Computed values

| formula | space group | theory | result |
|---|---|---|---|
| Y2MnIr4Si3 | P-4m2 | r2SCAN meta-GGA | n(Si 3p) per atom summed over filled states 2.9; mean energy of the filled silicon 3p states measured from the Fermi level -4.32 eV |
| Tl3CmBr6 | P21/c | r2SCAN+rVV10 | volume per atom 35 Å³ per atom |
| Ca2PdGa3 | Fmmm | r2SCAN meta-GGA | spectral width of the hyperbolic regime 0.00 eV; mean ε2 over 800–2500 nm (interband only, no Drude term) 24 |
| AgTiO3 | P-1 | r2SCAN meta-GGA | hole mass along an axis tilted 7° from [1−10] 3.1 m₀; hole mass 31° off the bc-plane normal 12 m₀; effective hole mass along a direction tilted 9° from the c axis 23 m₀ |
| CsLiAc2S4 | Cmcm | r2SCAN+rVV10 | electron effective mass along [100] 0.37 m₀; effective mass of electrons along the crystallographic b axis 0.78 m₀; c-axis electron effective mass 1.7 m₀ |
| K2HgCdBr6 | R3 | r2SCAN+rVV10 | EFG tensor eigenvalue Vzz for Cd 1.49 ×10²¹ V/m²; electric field gradient asymmetry η at the cadmium nucleus 0.00 |
| MgIrAs | P-62m | r2SCAN meta-GGA | real permittivity ε′ at 633 nm 4.8; Im(ε) at 633 nm 14 |
| RbK2TlBr6 | R3 | r2SCAN+rVV10 | ⟨q_Bader⟩(Rb) 0.84 e; ⟨q_Bader⟩(K) 0.86 e; ⟨q_Bader⟩(Tl) 1.19 e; ⟨q_Bader⟩(Br) -0.62 e |
| BaIn2Te2Se2 | Cccm | r2SCAN+rVV10 | dE_g/dP -10.5 meV/GPa; computed band gap volume deformation potential 0.28 eV; computed derivative of the smallest direct gap with respect to ln V -0.39 eV; bulk modulus of elasticity 26.5 GPa |
| SrRhSb | P21/c | r2SCAN+rVV10 | volume per atom 26 Å³ per atom |
| SrCuIn5 | P4/mmm | r2SCAN meta-GGA | n(Cu 3d) per atom summed over filled states 9.7; mean energy of the filled copper 3d states measured from the Fermi level -3.43 eV; n(In 5s) per atom summed over filled states 1.3; mean energy of the filled indium 5s states measured from the Fermi level -5.22 eV; n(In 5p) per atom summed over filled states 2.1; mean energy of the filled indium 5p states measured from the Fermi level -2.89 eV |
| RbPo | Pbam | r2SCAN+rVV10 | EFG tensor eigenvalue Vzz for Rb 3.39 ×10²¹ V/m²; electric field gradient asymmetry η at the rubidium nucleus 0.86; Rb quadrupolar coupling constant CQ (absolute value) 10.9 MHz; highest nuclear quadrupole resonance frequency of rubidium 6.10 MHz; EFG tensor eigenvalue Vzz for Po 169 ×10²¹ V/m²; electric field gradient asymmetry η at the polonium nucleus 0.13 |
| LaAsP | P21/c | r2SCAN meta-GGA | hole mass along an axis tilted 23° from [101] 0.39 m₀; hole effective mass along b 0.42 m₀; hole mass along an axis tilted 25° from [10−1] 4.9 m₀ |
| AsN4S4F5 | P21/m | r2SCAN+rVV10 | average volume of arsenic atoms by Bader partitioning 5.4 Å^3; average volume of nitrogen atoms by Bader partitioning 14.9 Å^3; average volume of sulfur atoms by Bader partitioning 18.1 Å^3; average volume of fluorine atoms by Bader partitioning 15.4 Å^3 |
| InTi4S8 | F-43m | r2SCAN meta-GGA | magnetic moment 0.0 μB per atom |
| Sr2RhGe | R3m | r2SCAN+rVV10 | incompressibility 30 GPa |